Simulation summary

Compound & Symmetry & Case & Method & Result \\
\hline
ordered HgSe$_{0.5}$Te$_{0.5}$(11-20) surface & P3m1 & slab thickness = 8.9 Å & PET-OMat-S (machine-learned potential) & surface energy σ 0.06 J m-2 \\
ZrO2 & P42/nmc & (100) surface, 9.1 Å film & HSE06 & VBM depth below vacuum 6.01 eV \\